Simulation summary

When the reaction MoH2(EtCp)2* → MoH2(EtCp)* + (EtCp)* on Mo(110) is calculated with rev-vdW-DF2 (remark: it probably has a faster way to split), the Mo-C distance in the transition state (breaking bond) is 2.95 Å, the magnitude of the transition state's imaginary frequency (rigid slab) is 87 cm-1, the net Bader charge on the adsorbate in the transition state is -1.59 e and the zero-point correction to the forward barrier is 0.00 eV.